Simulation summary

- orthorhombic strontium ruthenium nitride Sr3RuN3 (space group Cmcm): r²SCAN net magnetic moment 0.00 μB/atom
- hexagonal RaMn(CO3)F2 (space group P6_3/m): r²SCAN+U largest spin moment within a sphere 4.15 μB
- orthorhombic YSc3 intermetallic (space group Cmcm): r²SCAN resistivity times mean free path along worst axis 32.6 ×10⁻¹⁶ Ω m², spin polarisation of current -3 %
- trigonal barium strontium bismuth oxide Ba2SrBiO6 (space group P-31c): r²SCAN electrons per atom (filled shells, O 2p) 5.1, band centre from the Fermi level (filled shells, O 2p) -1.19 eV
- monoclinic MgIn3Ga2 intermetallic (space group C2/m): r²SCAN mean Bader charge (Mg) 1.51 e, mean Bader charge (In) -0.11 e, mean Bader charge (Ga) -0.59 e
- monoclinic Mg4Pt2In5 intermetallic (space group P2/m): r²SCAN electrons per atom (filled shells, Pt 5d) 9.3, band centre from the Fermi level (filled shells, Pt 5d) -3.35 eV, electrons per atom (filled shells, In 5s) 1.3, band centre from the Fermi level (filled shells, In 5s) -5.34 eV, electrons per atom (filled shells, In 5p) 2.4, band centre from the Fermi level (filled shells, In 5p) -3.14 eV
- C16H14Br2S2 (space group P1): r²SCAN+rVV10 shifted to the HSE06 gap refractive index at long wavelengths 1.87, electronic permittivity 3.50, refractive index at 589 nm 1.92, birefringence at long wavelengths 0.279, birefringence at 589 nm 0.317, Abbe number 23
- Ca2P (space group I4/mmm): HSE calculated least direct gap 0.29 eV, calculated band gap with spin-orbit coupling 0.29 eV, calculated least direct gap with spin-orbit coupling 0.29 eV
- Fe4Ta2O9 (space group Cc): r²SCAN+U shifted to the HSE06 gap refractive index at long wavelengths 2.14, electronic permittivity 4.59, refractive index at 589 nm 2.21, birefringence at long wavelengths 0.075, birefringence at 589 nm 0.086, Abbe number 20
- monoclinic CsSbCl6 (space group C2/c): r²SCAN+rVV10 nearest neighbours (Sb–Cl) 2.39 Å, nearest neighbours (Cs–Cl) 3.58 Å
- orthorhombic Cd(NH2)I (space group Pmma): r²SCAN+rVV10 formation energy -0.45 eV/atom
- orthorhombic Ac4N2S3 (space group Pnnm): r²SCAN+rVV10 mean Bader basin volume (Ac) 25.1 Å³, mean Bader basin volume (N) 19.6 Å³, mean Bader basin volume (S) 30.8 Å³
- rhombohedral indium sulfide In2S3 (space group R-3): r²SCAN electron density of states mass 0.14 m_e, effective density of conduction states at 300 K 1.4e+18 per cm³, distance to the next conduction band 2.14 eV, hole mass 1.0 m_e, hole density of states mass 4.8 m_e, effective density of valence states at 300 K 2.6e+20 per cm³
- monoclinic potassium thallium terbium chloride KTl2TbCl6 (space group P2_1/c): r²SCAN+rVV10 (remark: 4f levels left out) energy above hull 31 meV/atom, density 4.47 g/cm³, formation energy with spin-orbit coupling -2.019 eV/atom
- scheelite-type NaLaMo2O8 (space group I-4): r²SCAN hole mass (in the ab plane) 2.6 m_e, hole mass (along c) 20 m_e
- orthorhombic yttrium ruthenium telluride Y5Ru2Te2 (space group Cmcm): r²SCAN+rVV10 nearest neighbours (Ru–Ru) 2.61 Å, nearest neighbours (Y–Ru) 2.83 Å, nearest neighbours (Y–Te) 3.16 Å